Computed values

purple plague (Al2Au) (#225) by DFT-PBE -> density of states within about 0.4 eV of the Fermi level 0.320 states/eV per atom
AcH2 (#225) by r2SCAN+D3(BJ) -> density of states within about 0.4 eV of the Fermi level 0.271 states/eV per atom